Calculated properties

CdZn5S4Se2 [P3m1] / PET-MAD-S 1.6 (machine-learned potential) / ΔHf: -0.93 eV atom⁻¹
orthorhombic Nb4CN3 [#25] / mBEEF / electronic DOS in a window of about ±0.2 eV centered on the Fermi energy: 0.378 states/eV per atom